According to DFT-PBEsol, monoclinic Fe2RuIr8 [C2/m] (remark: not the ground state) has a mean distance from Fe to its 12 nearest neighbours of 2.663 Å and a mean distance from Ru to its 12 nearest neighbours of 2.682 Å.
According to DFT-PBEsol, orthorhombic Fe6Co2Pt [Immm] has a mean distance from Fe to its 12 nearest neighbours of 2.586 Å.